First-principles data

Ti2Pt2GeSn in R3m was studied in PET-OMAD-S (machine-learned potential), where its ΔHf equals -0.9 eV/atom.